Simulation summary

4H-SiC (P6₃mc), Ga–Ti complex (GaSi–TiSi), 4H polytype, charge 0, spin 1/2, on the hexagonal site of Si and the quasi-cubic site of Si, about Cs symmetry, nucleus: Si with 4 C at 1.85 to 1.90 Å, 1.85 Å from the atom with the most spin, mean of 2 alike by r²SCAN on HSE06 geometries (remark: probably depends on the cell's size; the isotropic part lacks core polarization) → isotropic ²⁹Si hyperfine coupling a 11.0 MHz, axial ²⁹Si hyperfine coupling b (A∥ = a + 2b) -0.27 MHz
α-cristobalite SiO₂(101) slab with single (Q3) silanols at a coverage of 4.9 nm⁻², C atom (in C10H10O3Sc; bonded to H and 2 C; C-C 1.35 to 1.47 Å) of the adsorbed product of the step O-Sc(C5H5)2* + O3 → O-Sc(C5H5)(C5H5O3)* (earlier: ScCp3 binds at O-H and loses Cp as CpH), adsorbed at a surface density of 0.61 × 10¹⁴ per cm² by HSE06 ΔSCF on r²SCAN+rVV10 geometries (remark: not checked against measurements; the product may have lower forms) → core-level C 1s binding-energy shift (relative to C bonded to H, 2 C and Sc in gaseous ScCp3) 0.32 eV